Calculated properties

| Crystal | Space group | Method | Result |
|---|---|---|---|
| ReCrCa<sub>2</sub>O<sub>6</sub> | P2<sub>1</sub>/c, monoclinic | r2SCAN+U | electron occupation of the 3d subshell per chromium atom 4.1; chromium 3d band centre (filled states only, Fermi level at zero) -3.74 eV; electron occupation of the 5d subshell per rhenium atom 4.4; rhenium 5d band centre (filled states only, Fermi level at zero) -5.22 eV; electron occupation of the 2p subshell per oxygen atom 5.1; oxygen 2p band centre (filled states only, Fermi level at zero) -4.90 eV |
| AgLuKTe<sub>3</sub> | P2<sub>1</sub>/m, monoclinic | r2SCAN+rVV10 | electron occupation of the 3p subshell per potassium atom 6.0; potassium 3p band centre (filled states only, Fermi level at zero) -13.70 eV; electron occupation of the 4d subshell per silver atom 9.8; silver 4d band centre (filled states only, Fermi level at zero) -4.08 eV; electron occupation of the 5d subshell per lutetium atom 2.0; electron occupation of the 4f subshell per lutetium atom 14 |
| PaNi<sub>2</sub>Cs<sub>2</sub>S<sub>4</sub> | C2/m, monoclinic | r2SCAN | electron occupation of the 5p subshell per cesium atom 5.9; Cs 5p-band center vs. VBM (occupied states) -9.90 eV; electron occupation of the 3d subshell per nickel atom 8.8; Ni 3d-band center vs. VBM (occupied states) -1.43 eV; electron occupation of the 6d subshell per protactinium atom 2.9; electron occupation of the 5f subshell per protactinium atom 1.7 |
| RhLaSi | P4/nmm, tetragonal | r2SCAN | electron occupation of the 3p subshell per silicon atom 2.7; silicon 3p band centre (filled states only, Fermi level at zero) -3.34 eV |
| ZrPd5Al | P4/mmm | r2SCAN | electron occupation of the 4d subshell per zirconium atom 2.8; zirconium 4d band centre (filled states only, Fermi level at zero) -3.02 eV; electron occupation of the 4d subshell per palladium atom 9.3; palladium 4d band centre (filled states only, Fermi level at zero) -3.17 eV; electron occupation of the 3p subshell per aluminum atom 2.1; aluminum 3p band centre (filled states only, Fermi level at zero) -3.19 eV |
| RbLaGeC<sub>4</sub>N<sub>8</sub> | I-4, tetragonal | r2SCAN | electron occupation of the 4p subshell per rubidium atom 6.0; Rb 4p-band center vs. VBM (occupied states) -9.88 eV; electron occupation of the 5d subshell per lanthanum atom 1.2; La 5d-band center vs. VBM (occupied states) -3.60 eV; electron occupation of the 4f subshell per lanthanum atom 0.2; La 4f-band center vs. VBM (occupied states) -2.35 eV |
| InZnAg<sub>2</sub> | P4/mmm, tetragonal | r2SCAN | electron occupation of the 5p subshell per indium atom 2.5; indium 5p band centre (filled states only, Fermi level at zero) -3.65 eV |
| NiK<sub>6</sub>Si<sub>2</sub>O<sub>8</sub> | P-1, triclinic | r2SCAN+U | electron occupation of the 2p subshell per oxygen atom 5.2; O 2p-band center vs. VBM (occupied states) -2.49 eV |
| PuHgRbS<sub>3</sub> | Cmcm, orthorhombic | r2SCAN+rVV10 | electron occupation of the 4p subshell per rubidium atom 6.0; Rb 4p-band center vs. VBM (occupied states) -11.57 eV; electron occupation of the 5d subshell per mercury atom 9.9; Hg 5d-band center vs. VBM (occupied states) -7.87 eV; electron occupation of the 6d subshell per plutonium atom 2.1; electron occupation of the 5f subshell per plutonium atom 5.4 |
| VFr<sub>2</sub>Cl<sub>6</sub> | I4/mmm, tetragonal | r2SCAN+U+rVV10 | electron occupation of the 3d subshell per vanadium atom 3.3; V 3d-band center vs. VBM (occupied states) -2.60 eV; electron occupation of the 3p subshell per chlorine atom 5.5; Cl 3p-band center vs. VBM (occupied states) -1.79 eV |
| Al<sub>5</sub>Au<sub>3</sub>La<sub>2</sub> | Ibam, orthorhombic | r2SCAN | electron occupation of the 3p subshell per aluminum atom 2.3; aluminum 3p band centre (filled states only, Fermi level at zero) -2.98 eV |
| Ce<sub>3</sub>Ba<sub>2</sub>O<sub>8</sub> | C2/m, monoclinic | r2SCAN | electron occupation of the 5p subshell per barium atom 5.9; Ba 5p-band center vs. VBM (occupied states) -10.12 eV; electron occupation of the 5d subshell per cerium atom 1.4; Ce 5d-band center vs. VBM (occupied states) -1.80 eV; electron occupation of the 4f subshell per cerium atom 0.9; Ce 4f-band center vs. VBM (occupied states) -0.61 eV |
| C<sub>11</sub>H<sub>15</sub>NO<sub>4</sub> | P2<sub>1</sub>, monoclinic | r2SCAN+rVV10 | electron occupation of the 2p subshell per carbon atom 2.7; C 2p-band center vs. VBM (occupied states) -5.05 eV; electron occupation of the 1s subshell per hydrogen atom 0.6; H 1s-band center vs. VBM (occupied states) -5.84 eV; electron occupation of the 2p subshell per oxygen atom 4.7; O 2p-band center vs. VBM (occupied states) -3.56 eV |
| IrCo<sub>2</sub>MgC | P4/mmm, tetragonal | r2SCAN | electron occupation of the 3d subshell per cobalt atom 7.8; cobalt 3d band centre (filled states only, Fermi level at zero) -2.38 eV; electron occupation of the 5d subshell per iridium atom 7.9; iridium 5d band centre (filled states only, Fermi level at zero) -3.46 eV; electron occupation of the 2p subshell per carbon atom 3.5; carbon 2p band centre (filled states only, Fermi level at zero) -6.13 eV |
| tetragonal CoRh<sub>2</sub>Sb | - | r2SCAN | electron occupation of the 5p subshell per antimony atom 3.3; antimony 5p band centre (filled states only, Fermi level at zero) -5.17 eV |
| Ca2SiS4 | P21 | r2SCAN | electron occupation of the 3p subshell per silicon atom 2.3; electron occupation of the 3p subshell per sulfur atom 5.0; S 3p-band center vs. VBM (occupied states) -1.88 eV |
| RhZn2Ga | P63/mmc | r2SCAN | electron occupation of the 4d subshell per rhodium atom 8.7; rhodium 4d band centre (filled states only, Fermi level at zero) -2.69 eV; electron occupation of the 3d subshell per zinc atom 10; zinc 3d band centre (filled states only, Fermi level at zero) -7.32 eV; electron occupation of the 4s subshell per gallium atom 1.4; gallium 4s band centre (filled states only, Fermi level at zero) -6.84 eV |
| NbMgSr<sub>2</sub>O<sub>6</sub> | Fm-3m, cubic | r2SCAN | electron occupation of the 4d subshell per niobium atom 2.6; niobium 4d band centre (filled states only, Fermi level at zero) -3.46 eV; electron occupation of the 2p subshell per oxygen atom 5.1; oxygen 2p band centre (filled states only, Fermi level at zero) -1.86 eV |
| Ba6Ca2Ru3TaO18 | P3m1 | r2SCAN | electron occupation of the 5p subshell per barium atom 5.9; Ba 5p-band center vs. VBM (occupied states) -11.67 eV; electron occupation of the 4d subshell per ruthenium atom 5.6; Ru 4d-band center vs. VBM (occupied states) -4.31 eV; electron occupation of the 5d subshell per tantalum atom 2.4; Ta 5d-band center vs. VBM (occupied states) -4.12 eV |
| C<sub>12</sub>H<sub>11</sub>N<sub>3</sub>O<sub>5</sub> | P2<sub>1</sub>, monoclinic | r2SCAN+rVV10 | electron occupation of the 2p subshell per nitrogen atom 3.2; N 2p-band center vs. VBM (occupied states) -6.32 eV |
| Rh<sub>6</sub>MgSc<sub>5</sub> | Immm, orthorhombic | r2SCAN | electron occupation of the 3d subshell per scandium atom 1.8; scandium 3d band centre (filled states only, Fermi level at zero) -2.58 eV; electron occupation of the 4d subshell per rhodium atom 8.5; rhodium 4d band centre (filled states only, Fermi level at zero) -2.67 eV |
| C<sub>18</sub>H<sub>12</sub>N<sub>2</sub>S<sub>2</sub> | C2, monoclinic | r2SCAN+rVV10 | electron occupation of the 2p subshell per carbon atom 2.8; C 2p-band center vs. VBM (occupied states) -4.54 eV; electron occupation of the 1s subshell per hydrogen atom 0.7; H 1s-band center vs. VBM (occupied states) -5.60 eV; electron occupation of the 2p subshell per nitrogen atom 3.5; N 2p-band center vs. VBM (occupied states) -3.53 eV |
| CaBa<sub>2</sub>O<sub>2</sub>Cl<sub>2</sub> | I4/mmm, tetragonal | r2SCAN | electron occupation of the 5p subshell per barium atom 6.0; Ba 5p-band center vs. VBM (occupied states) -11.79 eV; electron occupation of the 2p subshell per oxygen atom 5.4; O 2p-band center vs. VBM (occupied states) -1.05 eV; electron occupation of the 3p subshell per chlorine atom 5.8; Cl 3p-band center vs. VBM (occupied states) -3.31 eV |
| CoFeVSi | F-43m, cubic | r2SCAN | electron occupation of the 3p subshell per silicon atom 3.2; silicon 3p band centre (filled states only, Fermi level at zero) -4.81 eV |